crystal & space group & functional & result \\
\hline
LiGaPo₂ & I4̄2d & r²SCAN+rVV10 shifted to the HSE06 gap & refractive index at long wavelengths 2.93; electronic permittivity 8.61; refractive index at 589 nm 3.75; birefringence at long wavelengths 0.055; birefringence at 589 nm 0.195; onset of direct absorption at 1 per μm 1.58 eV \\
MnPa₂MoO₈ & I4̄m2 & r²SCAN+U & other spins edge below the valence band top 0.79 eV; other spins edge above the conduction band bottom 0.06 eV \\